Calculated properties

rutile-phase TiO2 containing 4 F in place of O and 1 vacant Ti site per 16 formula units, lowest arrangement found, stress-free, space group P1, the ideal rutile cell's axes a ≤ b, single domain at 0 K and fixed strain / LDA (remark: the same calculation in r2SCAN+rVV10 missed its lab check; the cell is polar, so this may be a frozen ferroelectric's response; undoped rutile TiO2 comes out much too soft) / permittivity between fields of ±1 MV/cm (along c) 155 / polarization induced by 1 MV/cm (along c, in the stiffer sense) 13.29 μC/cm² / energy density stored at 1 MV/cm (along c, in the stiffer sense) 6.19 J/cm³ / polarization induced by 1 MV/cm (along c, in the softer sense) 13.99 μC/cm² / energy density stored at 1 MV/cm (along c, in the softer sense) 6.54 J/cm³
the gas-phase dissociative electron attachment e⁻ + AlMeI → AlMe + I⁻ / B2GP-PLYP-D3(BJ)//ωB97X-D3(BJ) (remark: not checked against measurements) / thermochemical threshold energy at 0 K -0.69 eV
rock-salt TaC(001) / bcc W(110) junction, listed from the bottom up, matched at 5:7 surface cells, strained by up to 0.3%, each crystal's close-packed rows turned from the last one's by 9° / r2SCAN + Landauer transport (remark: this method missed its lab check on sharp joins of pure metals; an idealized interface) / specific resistance 2.14 fΩ m² / mean electron reflection probability (incident from the lower TaC) 67.1 % / mean electron reflection probability (incident from the upper W) 62.3 % / Landauer conductance per area 0.3025 ×10¹⁵ S/m²
Zn on Mo's site in free-standing monolayer 2H-MoSe2 / r2SCAN+rVV10 + SOC (remark: such values missed their lab check) / transition level above valence band (+1/0) -0.09 eV / transition level below conduction band (+1/0) 1.55 eV / transition level relative to the vacuum level (+1/0) -5.57 eV / transition level above valence band (0/-1) 0.65 eV / transition level below conduction band (0/-1) 0.81 eV / transition level relative to the vacuum level (0/-1) -4.83 eV
gas-phase dissociative electron attachment e⁻ + GeH(OMe) → Ge(OMe)⁻ + H / CCSD(T)//ωB97X-D3(BJ) (remark: not checked against measurements) / thermochemical threshold energy at 0 K 2.24 eV
HCN* → CH* + N* on Ru(0001) at a CH precoverage of 9.8 nm⁻², 1.02 nm² cell / r2SCAN+rVV10//rev-vdW-DF2 (remark: not checked against measurements) / reaction energy (each species adsorbed separately) -0.68 eV
loss of one H atom from adsorbed AlH2F to the surface, forming AlHF* and H*, on Al-terminated RuAl(100) / r2SCAN+rVV10//rev-vdW-DF2 (remark: this method puts whole depositions too far uphill) / reaction energy (each species adsorbed separately) 0.84 eV
gas-phase reaction Hf(nPr)Cl3 → HfHCl3 + propene / ωB97M-V//PBE0-D3(BJ) (remark: not checked against measurements) / reaction enthalpy at 298 K 125.2 kJ/mol / Gibbs energy of reaction at 298 K and 1 bar 77 kJ/mol / Gibbs energy of reaction at 500 K and 1 bar 42 kJ/mol / Gibbs energy of reaction at 700 K and 1 bar 7 kJ/mol